At the r²SCAN+rVV10 level, Fm-3m CaO(100) on P2/c GdTaO4(11-1) shows an interfacial work of separation of 1.16 J/m², a minimum distance across the interface d_min of 2.03 Å and an interfacial dipole energy of -2.28 eV.

According to r²SCAN+rVV10, cubic V₃Sn(100)/tetragonal LiOH(001) has a minimum distance across the interface d_min of 2.28 Å and an interfacial dipole energy of 2.70 eV.

At the GGA-PBEsol level, the Lu₄Nb₅Mo₃Ga₆C₆ (2 0 -3) surface (space group Cm) shows a surface energy per unit area of 2.00 J/m².

According to a dielectric-dependent hybrid+SOC, SrTiO3/SrZr0.5Sn0.5O3 on GdScO3(001) has an E_v(SrTiO₃) - E_v(SrZr₀.₅Sn₀.₅O₃) of 1.02 eV, a calculated E_g(SrTiO₃) of 3.40 eV and a calculated E_g(SrZr₀.₅Sn₀.₅O₃) of 6.88 eV.